Task: estimate the PBEsol+SOC result for rhombohedral Al₃Mo₂V₂ (R-3m, no. 166).
Answer: mean density of states in a window of roughly ±0.2 eV centred on EF 0.772 states/eV per atom